DFT results

| Crystal | Space group | System | Functional | Remark | ²⁹Si isotropic hyperfine coupling constant [MHz] | ²⁹Si anisotropic HFCC A_aniso (A∥ = A_iso + 2A_aniso) [MHz] |
|---|---|---|---|---|---|---|
| 3C-SiC | #216 | iron substituting for silicon (Fe_Si), 3C polytype, charge +1, spin 1/2, about D2d symmetry, nucleus: Si with 4 C at 1.88 to 1.92 Å, 3.09 Å from the atom with the most spin, mean of 4 alike | HSE06 | the ground state is unsure; may be spin-contaminated; the isotropic part lacks core polarization | -28.2 | -2.15 |